Computed values

Formula & Case & Theory & Remark & Initial-state Zn 1s core-level shift (CLS) from the mean Zn binding energy in the defect-free film [eV] & ΔE$_{B}$(Zn 1s, initial state) with respect to the same site in the defect-free cell [eV] \\
\hline
amorphous InGaZnO$_{4}$ quenched at 3 K/ps & Zn atom (bonded to 5 O; 3.84 Å from the defect) at an O vacancy holding one H (charge +1; as H on metal; the missing O was bonded to 1 In, 1 Ga and 2 Zn; nearest metals Zn at 1.7 Å, Zn at 1.8 Å, Ga at 2.1 Å, In at 3.0 Å and Zn at 3.2 Å) & r²SCAN & not checked against measurements; a learned potential made the glass; includes a lasting rearrangement of the glass; without the cell's charged background, about 0.2 eV higher per unit of positive charge; with the core hole its sign may differ & 0.12 & -0.06 \\